{"compound": "silicon (001) (clean, 2x1 reconstruction)", "system": "band of the twist of BH2 bonded to two Ge (one mode per cell) at the reacting site after the step BH3(g) → BH2* + H* (at the two atoms of one dimer (bare Ge and bare Ge)), 2.4 nm² per periodic cell", "method": "rev-vdW-DF2", "remark": "the product may have lower forms", "harmonic wavenumber [cm-1]": 636}
{"compound": "dried amorphous SiO2, with strained, exposed Si and 1.4 free OH per nm²", "system": "reaction O-H* + AsH3 → O-AsH2* + H2, 1.45 nm² cell", "method": "HSE06-D3(BJ)//r2SCAN+rVV10", "remark": "r2SCAN+rVV10 missed its lab check on barriers; one patch of a glass that a learned potential made; the slab has a lower form", "activation barrier (from the adsorbed state) [eV]": 2.66, "transition-state energy (relative to the separated reactants) [eV]": 2.16}